Simulation summary

Crystal, Space group, Theory, Calculated bandgap [eV]
Ge2SnTe4, No. 12, r2SCAN+SOC, 0.00